A free-standing (0001) nanofilm (thickness 1.07 nm) of Ru (elemental ruthenium) (space group P6_3/mmc, no. 194) (5 atomic layers, 300 K, current along [1-100]) was studied in PBEsol on rescaled r2SCAN geometries (remark: not checked against measurements), where its ballistic conductance per width equals 24.4 G₀/nm, its ballistic conductance per cross-sectional area equals 1.78 ×10¹⁵ S/m², its ratio to the bulk's ballistic conductance per area equals 1.26 and its ratio to the bulk's conductivity (at the same constant relaxation time) equals 1.03.

An O atom (bonded to 1 In and 3 Zn; 3.61 Å from the defect) (the higher in coupling of 2 such) at an O vacancy holding two H (charge +2; as one H on metal and a hydroxyl; the missing O was bonded to 1 In and 3 Zn; nearest metals Zn at 2.0 Å, Zn at 2.3 Å, Zn at 2.4 Å, In at 2.4 Å and Zn at 3.2 Å) in amorphous indium-zinc oxide (1:3 In:Zn) was studied in LAK on r2SCAN geometries (remark: such values missed their lab check; a learned potential made the glass; the sign means little, as η is near 1), where its quadrupole coupling C_Q of ¹⁷O equals -1.14 MHz.

gaseous CFCl (name: chlorofluoromethylene) was studied in PBE0-D3(BJ)//ωB97X-D3(BJ) (remark: not checked against measurements), where its vertical electron affinity equals 0.70 eV and its anion vertical detachment energy equals 1.73 eV.

Within r2SCAN+rVV10//PBE0-D3(BJ), the gas-phase reaction Al(CH3CH(CH3)O)(N(CH3)2)2 → AlH(N(CH3)2)2 + CH3C(CH3)O (remark: not checked against measurements) is found to have a reaction enthalpy at 298 K of 176.3 kJ/mol.